First-principles data

r²SCAN predicts that cubic Laves phase TaCr2 (remark: without LO-TO splitting) has a top optical phonon of 417 cm⁻¹.